Formula; Symmetry; Functional; Result
Ni9PdSb2; P4/mmm, tetragonal; DFT-r2SCAN; "Ni 3d partial density of states at the Fermi level per eV per Ni atom 0.84; Pd 4d partial density of states at the Fermi level per eV per Pd atom 0.82; Sb 5s partial density of states at the Fermi level per eV per Sb atom 0.058; Sb 5p partial density of states at the Fermi level per eV per Sb atom 0.17"
Yb2RhRuO6; C2/m, monoclinic; DFT-r2SCAN; "Yb 5d partial density of states at the Fermi level per eV per Yb atom 0.044; Yb 4f partial density of states at the Fermi level per eV per Yb atom 3.23; Rh 4d partial density of states at the Fermi level per eV per Rh atom 0.27; Ru 4d partial density of states at the Fermi level per eV per Ru atom 0.95; O 2p partial density of states at the Fermi level per eV per O atom 0.11"
VRhPtZn; P4mm; DFT-r2SCAN; "V 3d partial density of states at the Fermi level per eV per V atom 0.79; Rh 4d partial density of states at the Fermi level per eV per Rh atom 0.30; Pt 5d partial density of states at the Fermi level per eV per Pt atom 0.24; Zn 3d partial density of states at the Fermi level per eV per Zn atom 0.009"
MgCu5; P-62m, hexagonal; DFT-r2SCAN; Cu 3d partial density of states at the Fermi level per eV per Cu atom 0.082
UTaB4; P6/mmm, hexagonal; DFT-r2SCAN; "U 6d partial density of states at the Fermi level per eV per U atom 0.24; U 5f partial density of states at the Fermi level per eV per U atom 1.28; Ta 5d partial density of states at the Fermi level per eV per Ta atom 0.34; B 2p partial density of states at the Fermi level per eV per B atom 0.050"
MoPd2Cu; P4/mmm, tetragonal; DFT-r2SCAN; "Mo 4d partial density of states at the Fermi level per eV per Mo atom 0.95; Pd 4d partial density of states at the Fermi level per eV per Pd atom 0.30; Cu 3d partial density of states at the Fermi level per eV per Cu atom 0.15"
Mg3CoPd2Sn3; P-62m; DFT-r2SCAN; "Co 3d partial density of states at the Fermi level per eV per Co atom 0.82; Pd 4d partial density of states at the Fermi level per eV per Pd atom 0.12; Sn 5s partial density of states at the Fermi level per eV per Sn atom 0.051; Sn 5p partial density of states at the Fermi level per eV per Sn atom 0.33"
CrNiAl12; Amm2, orthorhombic; DFT-r2SCAN; "Cr 3d partial density of states at the Fermi level per eV per Cr atom 0.74; Ni 3d partial density of states at the Fermi level per eV per Ni atom 0.25; Al 3p partial density of states at the Fermi level per eV per Al atom 0.17"
Y12Fe6Al; Im-3, cubic; DFT-r2SCAN; "Y 4d partial density of states at the Fermi level per eV per Y atom 0.81; Fe 3d partial density of states at the Fermi level per eV per Fe atom 0.56; Al 3p partial density of states at the Fermi level per eV per Al atom 0.35"
Sr2Pd4Ge3P; P-4m2, tetragonal; DFT-r2SCAN; "Sr 4d partial density of states at the Fermi level per eV per Sr atom 0.36; Pd 4d partial density of states at the Fermi level per eV per Pd atom 0.27; Ge 4s partial density of states at the Fermi level per eV per Ge atom 0.047; Ge 4p partial density of states at the Fermi level per eV per Ge atom 0.54; P 3p partial density of states at the Fermi level per eV per P atom 0.29"
Ag3Zn5; Cmmm; DFT-r2SCAN; "Ag 4d partial density of states at the Fermi level per eV per Ag atom 0.031; Zn 3d partial density of states at the Fermi level per eV per Zn atom 0.004"
Pd6Cu5P; Immm, orthorhombic; DFT-r2SCAN; "Pd 4d partial density of states at the Fermi level per eV per Pd atom 0.21; Cu 3d partial density of states at the Fermi level per eV per Cu atom 0.13; P 3p partial density of states at the Fermi level per eV per P atom 0.44"